HSE06-D3(BJ)//r2SCAN+rVV10 predicts that the reaction NH3(g) → NH2* + H* (dissociative adsorption; NH2 goes to the B atom and H to the N atom) at two bonded surface atoms (bare B and bare N) on clean GaN(10-10) (1.32 nm² cell) (remark: not checked against measurements; the adsorbed state is at another site) has an E_ads of the unreacted molecule (negative = bound) of -1.73 eV. r2SCAN+rVV10 gives the ligand transfer F* + Ga(CH3)3 → CH3* + GaF(CH3)2, which hands CH3 to a top Hf atom (originally bonded to 6 F) on amorphous HfF4 (1.39 nm² cell) (remark: not checked against measurements; one site of one small amorphous model) an adsorption energy E_ads prior to reaction, with negative values for exothermic adsorption of -0.97 eV, a reaction energy ΔE = E(separated products) − E(separated reactants) of 0.98 eV, an E(adsorbed products) − E(separated reactants) of -0.96 eV and a reaction energy of the product desorption step of 1.94 eV. HSE06-D3(BJ)//r2SCAN+rVV10 with a ωB97M-V cluster correction predicts that the etch step (*C)3CH + HCl(g) → (*C)3CCl + H2(g) (HCl replacing H) on fully H-terminated diamond(111) (1 ML, one H per top-layer C) (0.88 nm² surface cell) (remark: not checked against measurements) has an adsorption energy ΔE_ads of the unreacted species (more negative = more strongly bound) of -0.14 eV, a reaction energy ΔEr (free reactants → free products) of 0.65 eV, a final-state energy relative to the separated reactants (products still adsorbed) of 0.59 eV and an energy required to desorb the volatile reaction product of 0.06 eV. rev-vdW-DF2//r2SCAN+rVV10 predicts that the etch step (*Ge)SiI3 + H(g) → *Ge• + SiHI3(g) (H• breaking the last Si-Ge back bond, from the Si side) on Ge(111), with one H on each top Ge atom (1.25 nm² cell) (remark: not checked against measurements) has an adsorption energy ΔE_ads of the unreacted species (more negative = more strongly bound) of -0.09 eV, a reaction energy ΔEr (free reactants → free products) of -0.95 eV, a final-state energy relative to the separated reactants (products still adsorbed) of -1.42 eV and an energy required to desorb the volatile reaction product of 0.47 eV. HSE06-D3(BJ)//r2SCAN+rVV10 gives the reaction P(SiH3)3(g) → P(SiH3)2* + SiH3* (dissociative adsorption) at neighbouring atoms of two dimers in one row (bare Si and bare Si) on Si(001)-(2×1) with all other surface sites capped by H (2.36 nm² surface cell) (remark: not checked against measurements) an E_ads of the unreacted molecule (negative = bound) of -1.86 eV and a reaction energy relative to the separated reactants of -3.18 eV. ωB97M-V//r2SCAN+rVV10 with a CCSD(T) cluster correction predicts that the etch step (*O)2SiF2 + HF(g) → (*O)SiF3 + *OH (HF breaking the Si-O back bond, with a neighbouring group of the surface as the proton's relay) on hydroxylated α-quartz SiO2(0001) with 9.7 geminal silanols per nm² (1.44 nm² surface cell) (remark: not checked against measurements) has an adsorption energy E_ads prior to reaction, with negative values for exothermic adsorption of -0.63 eV. rev-vdW-DF2//r2SCAN+rVV10 gives the reaction O-TaCl4* + H2O → O-TaCl3(OH)* + HCl (co-reactant's ligand exchange; following O-H* + TaCl5 → O-TaCl4* + HCl; the grafted Ta is bonded to one O and two OH of the surface) on α-Al2O3(0001) bearing 15.3 bridging OH per nm² (hydroxylated) (1.37 nm² supercell) (remark: not checked against measurements) a binding energy of the reactant to the surface (negative if bound) of -0.72 eV, a reaction energy after byproduct desorption, relative to the separated reactants of 0.14 eV and an energy of the separated products relative to the separated reactants for the best site identified of 0.05 eV. RPBE//r2SCAN+rVV10 predicts that the ligand transfer F* + In(CH3)3 → CH3* + InF(CH3)2, which hands CH3 to a top Si atom (originally bonded to 3 N and 1 F) on (0001) surface of β-Si3N4 covered with 6.0 F/nm² and 6.0 NH/nm² (1.50 nm² surface cell) (remark: not checked against measurements) has an adsorption energy E_ads prior to reaction, with negative values for exothermic adsorption of 0.20 eV, a reaction energy ΔE = E(separated products) − E(separated reactants) of 0.44 eV, an E(adsorbed products) − E(separated reactants) of 0.56 eV and a reaction energy of the product desorption step of -0.12 eV. HSE06-D3(BJ)//r2SCAN+rVV10 predicts that the ligand transfer F* + B(OCH3)3 → OCH3* + BF(OCH3)2, which hands OCH3 to a top La atom (originally bonded to 9 F) on LaF3(0001) (1.33 nm² cell) (remark: not checked against measurements) has an adsorption energy E_ads prior to reaction, with negative values for exothermic adsorption of -1.23 eV and an E(adsorbed products) − E(separated reactants) of -0.85 eV. RPBE//r2SCAN+rVV10 predicts that the reaction Ga(CH3)3(g) → Ga(CH3)2* + CH3* (dissociative adsorption; Ga(CH3)2 goes to the As atom and CH3 to the Ga atom) at two bonded surface atoms (bare Ga and bare As) on clean GaAs(110) with its in-plane lattice constants changed by +1.5% (1.39 nm² surface cell) (remark: not checked against measurements) has an E_ads of the unreacted molecule (negative = bound) of 0.18 eV and a reaction energy relative to the separated reactants of -0.14 eV. rev-vdW-DF2//r2SCAN+rVV10 gives the reaction AsH3(g) → AsH2* + H* (dissociative adsorption; AsH2 goes to the Ga atom and H to the N atom) at two top atoms that face each other across a trough (bare Ga and bare N) on clean (10-10) surface of GaN (1.32 nm² surface cell) (remark: not checked against measurements) an E_ads of the unreacted molecule (negative = bound) of -0.73 eV and a reaction energy relative to the separated reactants of -1.83 eV. RPBE//r2SCAN+rVV10 predicts that the etch step HF(g) → F (on 3 Ti) + H (on 3 Ti) (HF breaking its H-F bond) on clean TiN(111), Ti-terminated (0.93 nm² surface cell) (remark: not checked against measurements; its electronic state is in doubt; r2SCAN+rVV10's magnetism here may be an artefact) has an adsorption energy E_ads prior to reaction, with negative values for exothermic adsorption of -0.19 eV and a reaction energy from the separated reactants to the product of -3.06 eV. ωB97M-V//r2SCAN+rVV10 gives the ligand transfer F* + Al(NMe2)3 → NMe2* + AlF(NMe2)2, which hands NMe2 to a top Li atom (originally bonded to 5 F) on LiF(100) (1.18 nm² cell) (remark: not checked against measurements) an adsorption energy E_ads prior to reaction, with negative values for exothermic adsorption of -1.42 eV and a ΔE (separated reactants → separated products, most stable surface structure found) of 1.81 eV. HSE06-D3(BJ)//r2SCAN+rVV10 gives the reaction TiCl4 → TiCl3* + Cl* (dissociative adsorption) on bare amorphous InGaZnO4 (1.16 nm² cell) (remark: not checked against measurements; one patch of a glass that a learned potential made) a binding energy of the reactant to the surface (negative if bound) of -3.29 eV, a reaction energy relative to the separated reactants of -3.26 eV and a reaction energy referenced to the separated reactants, for the most favourable site found of -3.42 eV. HSE06-D3(BJ)//r2SCAN+rVV10 predicts that the reaction N-AlH2(NMe3)* + NH3 → N-AlH(NH2)(NMe3)* + H2 (co-reactant's ligand exchange; following N-H* + AlH3(NMe3) → N-AlH2(NMe3)* + H2; the grafted Al is bonded to one N and two NH2 of the surface) on AlN(10-10) passivated with one NH2 group per top-layer Al and one H atom per top-layer N (0.93 nm² supercell) (remark: not checked against measurements) has a binding energy of the reactant to the surface (negative if bound) of -0.47 eV and an energy change on going from infinitely separated reactants to surface-bound products, before any desorb of -0.71 eV. RPBE//r2SCAN+rVV10 gives the reaction B(CH3)3(g) → B(CH3)2* + CH3* (dissociative adsorption) at the two atoms of one dimer (bare Si and bare Si) on otherwise H-covered cubic SiC(001)-2×1 (3C polytype) (1.52 nm² surface cell) (remark: not checked against measurements) an E_ads of the unreacted molecule (negative = bound) of 0.41 eV and a reaction energy relative to the separated reactants of -1.40 eV. rev-vdW-DF2//r2SCAN+rVV10 predicts that the reaction O-H* + InBr3 → O-InBr2* + HBr (first ligand exchange) on hydroxylated bixbyite In2O3(111), with 3.4 bridging OH per nm² (1.78 nm² cell) (remark: not checked against measurements) has an E_ads of the unreacted molecule (negative = bound) of -2.11 eV, a net reaction energy including product desorption, from separated reactants to separated products of -0.16 eV, a ΔE_rxn from the separated reactants to the separated products, at the most favourable site found of -0.36 eV, a reaction energy excluding product desorption (separated reactants to adsorbed products) of -0.49 eV and an E_des (product) of 0.33 eV. r2SCAN+rVV10 gives the reaction Si2Cl6 → SiCl3* + SiCl3* (dissociative adsorption; SiCl3 = trichlorosilyl) on 0.25 ML O(hcp)/Ru(0001) in the (2×2) phase (1.01 nm² surface cell) (remark: not checked against measurements; a more strongly bound state lies off this path) an E_ads of the unreacted molecule (negative = bound) of -1.73 eV. rev-vdW-DF2//r2SCAN+rVV10 predicts that the reaction AsH2C(CH3)3(g) → AsHC(CH3)3* + H* (dissociative adsorption) at the two atoms of one dimer (bare As and bare As) on clean InAs(001)-β2(2×4) (the dimer is a top one, 2.96 nm² cell) (remark: not checked against measurements; the adsorbed state is at another site) has an E_ads of the unreacted molecule (negative = bound) of -0.82 eV. HSE06-D3(BJ)//r2SCAN+rVV10 predicts that the reaction O-H* + SiH3(NiPr2) → O-SiH3* + HNiPr2 (first ligand exchange) on hydroxylated m-ZrO2(001) (7.5 bridging OH nm⁻²) (1.07 nm² supercell) (remark: not checked against measurements; other bonds change too) has a binding energy of the reactant to the surface (negative if bound) of -1.18 eV, a reaction energy after byproduct desorption, relative to the separated reactants of -0.88 eV, an energy change on going from infinitely separated reactants to surface-bound products, before any desorb of -1.75 eV and an energy cost of releasing the product molecule from the surface into the gas phase of 0.87 eV. r2SCAN+rVV10 gives the reaction N2H4 → NHNH2* + H* (dissociative adsorption) on pristine RuO2(110) surface (1.18 nm² surface cell) (remark: not checked against measurements; r2SCAN+rVV10's magnetism here may be an artefact) an E_ads of the unreacted molecule (negative = bound) of -2.57 eV and a reaction energy relative to the separated reactants of -2.52 eV. HSE06-D3(BJ)//r2SCAN+rVV10 predicts that the etch step *InCl + HCl(g) → *InCl-Cl + H (on 1 P), where Cl is shared with In (HCl splitting its H-Cl bond; once the site has reacted with 1 HCl) on pristine InP(110) surface (1.47 nm² surface cell) (remark: not checked against measurements) has an adsorption energy E_ads prior to reaction, with negative values for exothermic adsorption of -0.78 eV. r2SCAN+rVV10 gives the etch step (*Ge)2(*SiH)Ge• + NF3(g) → (*Ge)2(*SiH)GeF + NF2(g) (the dangling bond taking F from NF3) on Si0.5Ge0.5(100)-(2×1), with one H on each dimer atom (1.22 nm² cell) (remark: not checked against measurements; one random arrangement of the alloy) an adsorption energy ΔE_ads of the unreacted species (more negative = more strongly bound) of -0.17 eV, a reaction energy ΔEr (free reactants → free products) of -2.29 eV, a final-state energy relative to the separated reactants (products still adsorbed) of -2.50 eV and an energy required to desorb the volatile reaction product of 0.21 eV. rev-vdW-DF2//r2SCAN+rVV10 gives the etch step *GaCl + HCl(g) → *GaCl-Cl + H (on 1 Sb) (HCl splitting its H-Cl bond; once the site has reacted with 1 HCl) on bare GaSb(110) (1.58 nm² cell) (remark: not checked against measurements) an adsorption energy ΔE_ads of the unreacted species (more negative = more strongly bound) of -0.57 eV. r2SCAN+rVV10 gives the reaction N-H* + ZnEt2 → N-ZnEt* + C2H6 (first ligand exchange) on aminated monoclinic HfO2(001), with 3.8 bridging NH2 and 3.8 bridging OH per nm² (1.06 nm² supercell) (remark: not checked against measurements) a binding energy of the reactant to the surface (negative if bound) of -1.15 eV, a reaction energy after byproduct desorption, relative to the separated reactants of -1.04 eV, an energy of the separated products relative to the separated reactants for the best site identified of -1.19 eV, an energy change on going from infinitely separated reactants to surface-bound products, before any desorb of -1.21 eV and an energy cost of releasing the product molecule from the surface into the gas phase of 0.17 eV. HSE06-D3(BJ)//r2SCAN+rVV10 predicts that the ligand transfer F* + Hhfac → hfac* + HF, which hands hfac to the added Al atom (originally bonded to 5 F) on α-AlF3(01-12) decorated with a single added AlF3 unit (1.92 nm² surface cell) (remark: not checked against measurements) has an adsorption energy E_ads prior to reaction, with negative values for exothermic adsorption of -1.59 eV, an E(adsorbed products) − E(separated reactants) of 0.51 eV and a ΔE (separated reactants → separated products, most stable surface structure found) of -0.37 eV. HSE06-D3(BJ)//r2SCAN+rVV10 predicts that the reaction O-H* + Sn(hmds)2 → O-Sn(hmds)* + SiMe3(NHSiMe3) (first ligand exchange; hmds = bis(trimethylsilyl)amido) on hydroxylated rutile SnO2(110) with 4.7 terminal OH and 4.7 bridging OH per nm² (1.29 nm² surface cell) (remark: not checked against measurements; sensitive to the slab's thickness) has an E_ads of the unreacted molecule (negative = bound) of -1.34 eV and a ΔE_rxn from the separated reactants to the separated products, at the most favourable site found of -1.68 eV. RPBE//r2SCAN+rVV10 predicts that the ligand transfer F* + Hhfac → hfac* + HF, which hands hfac to a top Ca atom (originally bonded to 7 F) on CaF2(111) (1.52 nm² surface cell) (remark: not checked against measurements) has an adsorption energy E_ads prior to reaction, with negative values for exothermic adsorption of 0.49 eV and a reaction energy ΔE = E(separated products) − E(separated reactants) of 1.06 eV. rev-vdW-DF2//r2SCAN+rVV10 predicts that the reaction NH3 → NH2* + H* (dissociative adsorption) on clean (0001) surface of Re (1.05 nm² surface cell) (remark: not checked against measurements) has an E_ads of the unreacted molecule (negative = bound) of -1.10 eV, a reaction energy relative to the separated reactants of -1.39 eV and an energy of the product at the best site found, relative to the separated reactants of -1.47 eV.